Computed values

At the HSE06 level, a nearest-neighbor Y_{Hf}–La_{Zr} pair in ordered Hf0.5Zr0.5O2 (Pc, no. 7) (polar orthorhombic phase, Hf and Zr in alternate (001) planes, charge -1, spin 1/2, about C1 symmetry, nucleus: Hf with 7 O at 2.01 to 2.34 Å, 2.06 Å from the atom with the most spin) (remark: this charge is never the stable one; the isotropic part lacks core polarization) shows a principal component of A(¹⁷⁷Hf) with the smallest absolute value of -23.5 MHz, an intermediate-magnitude principal value of the ¹⁷⁷Hf hyperfine tensor of -24.4 MHz and a ¹⁷⁷Hf principal hyperfine coupling constant (largest in magnitude) of -27.1 MHz. According to HSE06, a nearest-neighbor Sc_{Hf}–Mg_{Hf} pair in monoclinic hafnium oxide (charge 0, spin 1/2, about C1 symmetry, nucleus: Hf with 7 O at 2.03 to 2.30 Å, 2.3 Å from the atom with the most spin) (remark: the isotropic part lacks core polarization) has a principal component of A(¹⁷⁷Hf) with the smallest absolute value of -4.32 MHz, an intermediate-magnitude principal value of the ¹⁷⁷Hf hyperfine tensor of -6.16 MHz and a ¹⁷⁷Hf principal hyperfine coupling constant (largest in magnitude) of -6.46 MHz.